First-principles data

1. Mg<sub>6</sub>InGa<sub>5</sub> (010) (C2/m), thickness t = 19.3 Å: r²SCAN+D3(BJ) (remark: doubtful: it includes the strain energy of another functional's geometry) E<sub>surf</sub> 0.96 J/m2
2. γ-FeSi<sub>2</sub> (110), thickness t = 7.6 Å: TM E<sub>surf</sub> 1.91 J/m2
3. MgSc<sub>2</sub>Pd<sub>4</sub>Sn (11-20) (R-3m), thickness t = 4.6 Å: vdW-DF2 (remark: doubtful: it includes the strain energy of another functional's geometry) E<sub>surf</sub> 0.85 J/m2
4. ZnAs<sub>2</sub> (001) (P4<sub>3</sub>2<sub>1</sub>2), thickness t = 19.3 Å: HSEsol (remark: doubtful: it includes the strain energy of another functional's geometry) E<sub>surf</sub> 0.45 J/m2
5. Ga<sub>2</sub>V<sub>2</sub>O<sub>7</sub> (010) (C2/m), thickness t = 12.8 Å: PET-OMat-S (machine-learned potential) E<sub>surf</sub> 0.75 J/m2
6. RbLaS2 (R-3m), (11-20) surface, 4.3 Å film: DFT-PBEsol E<sub>surf</sub> 0.53 J/m2
7. LaO<sub>3</sub> (001) (Cmcm), thickness t = 8.3 Å: hybrid DFT (HSE06) (remark: doubtful: it includes the strain energy of another functional's geometry) E<sub>surf</sub> 0.36 J/m2
8. KLi<sub>2</sub>AcBi<sub>2</sub> (11-20) (P-3m1), thickness t = 9.8 Å: DFT-PBEsol E<sub>surf</sub> 0.58 J/m2